We ran r²SCAN+rVV10 on a Cl atom (in Cl3Si; bonded to Si) of the adsorbed product of the step SiCl3* → SiCl2* + Cl* (earlier: Si2Cl6 dissociates at its bond to SiCl3; SiCl3 = trichlorosilyl) on clean monoclinic HfO2(-111) surface (surface concentration Γ = 0.76 nm⁻²) (remark: the product may have lower forms) and found that its chlorine–silicon bond length is 2.07 Å and its vertical offset Δz from the highest non-H atom of the pre-adsorption surface is 3.4 Å. We ran PBEsol at r²SCAN's lattice on the Cl_i-Se_Si complex in silicon (Si) (Cs geometry, charge q = 0) and found that its bond length r(Cl–Si) at the defect centre (64-site cell, one-point Brillouin-zone sampling) is 2.099 Å.